{"formula": "tetragonal SrAg2Ga2", "sg": "P4/nmm", "xc": "DFT-r2SCAN", "ħω_p [eV]": 5.35, "Fermi velocity v_F (rms) [×10⁵ m/s]": 7.30, "interconnect figure of merit ρλ [×10⁻¹⁶ Ω m²]": 13.1, "lowest free-carrier plasma energy [eV]": 3.66, "maximum plasma frequency [eV]": 6.02, "resistivity scaling figure of merit ρλ for the best axis [×10⁻¹⁶ Ω m²]": 10.2}
{"formula": "ScPtAl4", "sg": "Cmcm", "xc": "DFT-r2SCAN", "ħω_p [eV]": 4.05, "Fermi velocity v_F (rms) [×10⁵ m/s]": 6.13, "interconnect figure of merit ρλ [×10⁻¹⁶ Ω m²]": 19.7, "lowest free-carrier plasma energy [eV]": 2.48, "maximum plasma frequency [eV]": 5.04, "resistivity scaling figure of merit ρλ for the best axis [×10⁻¹⁶ Ω m²]": 13.2}
{"formula": "hexagonal Hf2SnB", "sg": "P6_3/mmc", "xc": "DFT-r2SCAN", "ħω_p [eV]": 4.29, "Fermi velocity v_F (rms) [×10⁵ m/s]": 7.25, "interconnect figure of merit ρλ [×10⁻¹⁶ Ω m²]": 20.3, "lowest free-carrier plasma energy [eV]": 2.15, "maximum plasma frequency [eV]": 5.03, "resistivity scaling figure of merit ρλ for the best axis [×10⁻¹⁶ Ω m²]": 15.0}
{"formula": "orthorhombic ZrAuAl", "sg": "Pnma", "xc": "DFT-r2SCAN", "ħω_p [eV]": 3.17, "Fermi velocity v_F (rms) [×10⁵ m/s]": 3.99, "interconnect figure of merit ρλ [×10⁻¹⁶ Ω m²]": 20.8, "lowest free-carrier plasma energy [eV]": 2.79, "maximum plasma frequency [eV]": 3.59, "resistivity scaling figure of merit ρλ for the best axis [×10⁻¹⁶ Ω m²]": 16.5}
{"formula": "monoclinic Ca2LaScS4", "sg": "P2/m", "xc": "DFT-r2SCAN", "ħω_p [eV]": 3.83, "Fermi velocity v_F (rms) [×10⁵ m/s]": 5.37, "interconnect figure of merit ρλ [×10⁻¹⁶ Ω m²]": 18.9, "lowest free-carrier plasma energy [eV]": 3.19, "maximum plasma frequency [eV]": 4.19, "resistivity scaling figure of merit ρλ for the best axis [×10⁻¹⁶ Ω m²]": 16.2}
{"formula": "orthorhombic LaYAl2", "sg": "Imm2", "xc": "DFT-r2SCAN", "ħω_p [eV]": 3.34, "Fermi velocity v_F (rms) [×10⁵ m/s]": 4.86, "interconnect figure of merit ρλ [×10⁻¹⁶ Ω m²]": 22.6, "lowest free-carrier plasma energy [eV]": 3.17, "maximum plasma frequency [eV]": 3.55, "resistivity scaling figure of merit ρλ for the best axis [×10⁻¹⁶ Ω m²]": 21.3}
{"formula": "monoclinic V8Ga2Al", "sg": "C2/m", "xc": "DFT-r2SCAN", "ħω_p [eV]": 1.35, "Fermi velocity v_F (rms) [×10⁵ m/s]": 1.38, "interconnect figure of merit ρλ [×10⁻¹⁶ Ω m²]": 39.5, "lowest free-carrier plasma energy [eV]": 1.03, "maximum plasma frequency [eV]": 1.50, "resistivity scaling figure of merit ρλ for the best axis [×10⁻¹⁶ Ω m²]": 32.1}
{"formula": "rhombohedral Mg6RhIn", "sg": "R-3m", "xc": "DFT-r2SCAN", "ħω_p [eV]": 5.32, "Fermi velocity v_F (rms) [×10⁵ m/s]": 7.54, "interconnect figure of merit ρλ [×10⁻¹⁶ Ω m²]": 13.9, "lowest free-carrier plasma energy [eV]": 4.85, "maximum plasma frequency [eV]": 5.54, "resistivity scaling figure of merit ρλ for the best axis [×10⁻¹⁶ Ω m²]": 12.8}
{"formula": "Ti4C3P", "sg": "R-3m", "xc": "DFT-r2SCAN", "ħω_p [eV]": 3.82, "Fermi velocity v_F (rms) [×10⁵ m/s]": 5.48, "interconnect figure of merit ρλ [×10⁻¹⁶ Ω m²]": 18.6, "lowest free-carrier plasma energy [eV]": 1.03, "maximum plasma frequency [eV]": 4.62, "resistivity scaling figure of merit ρλ for the best axis [×10⁻¹⁶ Ω m²]": 12.7}
{"formula": "trigonal BaLaCu2As2", "sg": "P-3m1", "xc": "DFT-r2SCAN", "ħω_p [eV]": 2.34, "Fermi velocity v_F (rms) [×10⁵ m/s]": 2.89, "interconnect figure of merit ρλ [×10⁻¹⁶ Ω m²]": 28.3, "lowest free-carrier plasma energy [eV]": 0.69, "maximum plasma frequency [eV]": 2.82, "resistivity scaling figure of merit ρλ for the best axis [×10⁻¹⁶ Ω m²]": 19.7}
{"formula": "tetragonal HfRhPdGa", "sg": "I-4m2", "xc": "DFT-r2SCAN", "ħω_p [eV]": 1.71, "Fermi velocity v_F (rms) [×10⁵ m/s]": 3.57, "interconnect figure of merit ρλ [×10⁻¹⁶ Ω m²]": 66.0, "lowest free-carrier plasma energy [eV]": 1.55, "maximum plasma frequency [eV]": 2.00, "resistivity scaling figure of merit ρλ for the best axis [×10⁻¹⁶ Ω m²]": 46.3}
{"formula": "tetragonal UPtGa5", "sg": "P4/mmm", "xc": "DFT-r2SCAN", "ħω_p [eV]": 3.30, "Fermi velocity v_F (rms) [×10⁵ m/s]": 4.28, "interconnect figure of merit ρλ [×10⁻¹⁶ Ω m²]": 23.8, "lowest free-carrier plasma energy [eV]": 1.82, "maximum plasma frequency [eV]": 3.83, "resistivity scaling figure of merit ρλ for the best axis [×10⁻¹⁶ Ω m²]": 19.4}